- Mg2ZnCd3O6 [P1]: MACE-MPA-0+D3(BJ) (machine-learned potential) transverse sound velocity v<sub>t</sub> of the polycrystalline aggregate 2.250 km/s, Debye temperature from elastic wave velocities 313.0 K
- Hf<sub>3</sub>O<sub>8</sub>Si [#121]: DFT-r2SCAN maximum zone-centre phonon frequency ω<sub>max</sub> of the modelled cell 856.5 cm^-1
- CaO<sub>6</sub>PbS [#149]: DFT-PBEsol arithmetic mean of the Voigt and Reuss shear moduli 45.89 GPa, E<sub>VRH</sub> 120.2 GPa, stiffness matrix element C11 233.8 GPa, stiffness matrix element C12 134.8 GPa, stiffness matrix element C13 47.04 GPa
- PtSiTi [#216], biaxial ε<sub>∥</sub> = +2%, (110) plane: DFT (LDA) mean atomic volume 16.6 Å³ per atom
- Mg2Hg3SeTe4 [R3m], on the lattice of Mg2Hg3STe4: DFT-PBEsol min. optical phonon freq. at Γ (imag. as negative) 14.08 cm^-1
- ordered Al<sub>0.75</sub>Ga<sub>0.25</sub>N [#215]: DFT-r2SCAN ρ 4.027 g/cc, mean nearest-neighbour (NN) spacing 1.899 Å, a 4.401 Å, average nearest-neighbor distance around Al (CN = 4) 1.891 Å, average nearest-neighbor distance around Ga (CN = 4) 1.951 Å
- Ti3S3Se2Te [R3]: rVV10 (remark: without LO-TO splitting) top zone-centre optical mode 338 cm^-1
- Nb6AlIn2C3 [Cm]: PET-MAD-S 1.6 (machine-learned potential) mean atomic volume 15.3 Å³ per atom
- BGaTi [#187], biaxial ε<sub>∥</sub> = -0.5%, (0001) plane: DFT-PBEsol DOS near E<sub>F</sub> (about ±0.2 eV) 0.154 states/eV per atom, average Fermi velocity 3.055 10⁵ m/s, total energy per atom referenced to zero strain 0.795 meV/atom, avg. in-plane stress (+ = tension) -2.278 GPa
- Br<sub>4</sub>I<sub>2</sub>InMgTl [#5]: MS2 (remark: doubtful: it includes the strain energy of another functional's geometry) formation enthalpy -1.07 eV atom⁻¹
- B<sub>2</sub>S<sub>6</sub>SiSr [#1]: DFT-PBEsol arithmetic mean of the Voigt and Reuss shear moduli 29.51 GPa, E<sub>VRH</sub> 73.89 GPa, Poisson's ratio (Voigt–Reuss–Hill average) 0.252, longitudinal wave speed c<sub>L</sub> in a polycrystal 5.412 km/s, transverse sound velocity v<sub>t</sub> of the polycrystalline aggregate 3.117 km/s
- ordered Ba<sub>0.5</sub>Ca<sub>0.5</sub>O [#194]: DFT-HSE06 min. optical phonon freq. at Γ (imag. as negative) 67.05 cm^-1
- O<sub>6</sub>PbSW [#143]: SevenNet-0 (machine-learned potential) mean atomic volume 15.6 Å³ per atom
- Ca2HgZnTe4 [R3m]: DFT (LDA) mean atomic volume 35.3 Å³ per atom
- ordered Mg<sub>0.4</sub>Hg<sub>0.4</sub>Zn<sub>0.2</sub>Se [#160]: BLYP+D3 mean atomic volume 26.4 Å³ per atom
- In<sub>6</sub>S<sub>2</sub>SeTe<sub>3</sub> [#1]: HSE06+D3(BJ) harmonic mean of the directional hole effective masses 0.298 mₑ, arithmetic mean of the Voigt and Reuss shear moduli 20.68 GPa, E<sub>VRH</sub> 51.91 GPa, maximum zone-centre phonon frequency ω<sub>max</sub> of the modelled cell 268.7 cm^-1, ΔE<sub>mix</sub> vs. Cm In<sub>2</sub>TeSe and Cm In<sub>2</sub>TeS 0.041 meV/atom, Poisson's ratio (Voigt–Reuss–Hill average) 0.255
- Bi<sub>2</sub>CaMn<sub>2</sub> [#164]: SevenNet-0 (machine-learned potential) (remark: not the ground state) mean atomic volume 28.5 Å³ per atom
- AuBSe<sub>2</sub> [#122]: HSE03 calculated bandgap 1.37 eV
- BaZn3Al4 [P4/mmm]: DFT-PBEsol mean atomic volume 19.7 Å³ per atom
- BaS<sub>4</sub>SrZr [#11], cell parameters taken from BaSrTiS<sub>4</sub>: DFT-r2SCAN (remark: without LO-TO splitting) top zone-centre optical mode 426 cm^-1
- ordered CsMgP<sub>0.5</sub>As<sub>0.5</sub> [#99]: DFT-HSE06 (remark: doubtful) harmonic mean of the directional hole effective masses 0.760 mₑ
- AuPd [#141], cell parameters taken from AuCu: DFT-r2SCAN min. optical phonon freq. at Γ (imag. as negative) 125.5 cm^-1
- AlBa<sub>2</sub>Ca [#123], cell parameters taken from Sr<sub>2</sub>CaAl: WC DOS near E<sub>F</sub> (about ±0.2 eV) 0.881 states/eV per atom
- C<sub>2</sub>N<sub>3</sub>Zr<sub>5</sub> [#187], cell parameters taken from Nb<sub>5</sub>C<sub>2</sub>N<sub>3</sub>: DFT-HSE06 DOS near E<sub>F</sub> (about ±0.2 eV) 0.294 states/eV per atom
- Hf<sub>2</sub>NSi [#194]: DFT-r2SCAN a 3.202 Å, length of lattice vector c 13.29 Å, ρ 11.23 g/cc, mean nearest-neighbour (NN) spacing 2.375 Å
- HfSe<sub>4</sub>Sn [#12]: HSE06+D3(BJ) calculated bandgap 0.88 eV
- BrCl<sub>2</sub>NbO [#12]: HSE06+D3(BJ) (remark: doubtful) harmonic mean of the directional hole effective masses 3.236 mₑ
- GaAl3As4 [I-42m]: DFT-PBEsol mean atomic volume 22.9 Å³ per atom
- TiV4AlC2 [P-6m2]: TM DOS near E<sub>F</sub> (about ±0.2 eV) 0.901 states/eV per atom
- Cu2O [Pn-3m], -1.5% uniaxial strain along [110]: MS0 calculated lowest direct bandgap 0.731 eV; vs experiment: unstrained Cu2O (Pn-3m): band gap = 2.02 eV
- Mg2Cd3SeTe4 [R3m]: r2SCAN+rVV10 mean atomic volume 32.7 Å³ per atom
- LaLuCN2O2 [P3m1]: DFT-r2SCAN (remark: doubtful) harmonic mean of the directional hole effective masses 1.799 mₑ